* CdHgCu2S4 in #156: DFT (r2SCAN) near-Fermi-level density of states (DOS, window half-width ≈ 0.2 eV) 0.535 states/eV per atom
* yttrium hexaboride (YB6) in #221: DFT-LDA near-Fermi-level density of states (DOS, window half-width ≈ 0.2 eV) 0.121 states/eV per atom